1. tetragonal ordered AlSb₀.₅P₀.₅ in P4̄m2: DFT-PBEsol (remark: doubtful) c-axis component of the lattice thermal conductivity tensor at 300 K 24.22 W/(m·K)
2. delafossite CuGaO₂ in R3̄m, +2.4% equibiaxial strain in (0001): DFT-PBEsol (remark: doubtful) c-axis component of the lattice thermal conductivity tensor at 300 K 32.30 W/(m·K), average lattice thermal conductivity of the isotopically pure crystal at 300 K 20.92 W/(m·K)
3. O3-NaScO₂, -1% equibiaxial strain in (0001): DFT-PBEsol (remark: doubtful) c-axis component of the lattice thermal conductivity tensor at 300 K 6.706 W/(m·K)
4. rhombohedral KNbO3 in R3m: DFT-PBEsol (remark: doubtful) c-axis component of the lattice thermal conductivity tensor at 300 K 8.091 W/(m·K); vs measured: KNbO3 (orthorhombic, Amm2): thermal conductivity 4 W/(m K)
5. tetragonal ordered Al₀.₅Ga₀.₅P in P4̄m2: DFT-PBEsol (remark: doubtful) c-axis component of the lattice thermal conductivity tensor at 300 K 37.88 W/(m·K)